Computed values

| Compound | Space group | System | Functional | Calculated E$_{g}$^dir [eV] | experimental value |
|---|---|---|---|---|---|
| RbKBrI | P4/mmm | (110) surface, 6.9 Å film | LDA | 3.951 | - |
| BaSr3Sb2O | I4mm | - | r2SCAN+D4 | 1.133 | - |
| Mg2GeO4 | Pbam | (010) surface, 9.0 Å film | PBEsol | 3.175 | Mg2GeO4 (spinel, Fd-3m): optical gap = 5.1 eV (film, spectroscopic ellipsometry) |
| lithium niobate-type magnesium titanium trioxide | - | (11$\bar{2}$0) face, t$_{film}$ = 10.1 Å | HSE06 | 4.573 | bulk MgTiO3 (R-3): band gap = 3.7 eV (298 K) |
| MgSnGe2O6 | R3 | sheet, 1 layer | r2SCAN+SOC | 4.478 | - |
| RbKCdO2 | I4mm | (110) surface, 5.6 Å film | PBEsol | 1.898 | - |
| Ga$_{3}$NAsSb | #8 | (010) face, t$_{film}$ = 5.7 Å | HSE06 | 1.362 | - |
| Al3BN2P2 | P3m1 | (11-20) surface, 8.2 Å film | HSE12s | 1.943 | - |